Calculated properties

| compound | system | functional | remark | S 2p3/2 binding energy (referenced to the vacuum level of the adsorbate-free surface, calibrated to one measured line) [eV] |
|---|---|---|---|---|
| α-cristobalite SiO2(101) surface with 4.9 single silanol groups per nm² | S atom (in C2H5S; bonded to C, and to Si of the surface; accepting an H bond from O) of the adsorbed product of the step OH* + EtSH → SEt* + H2O, surface coverage 0.61 nm⁻² | r²SCAN ΔSCF on r²SCAN+rVV10 geometries | its lab check passed, but had no case like this; the product may have lower forms | 168.51 |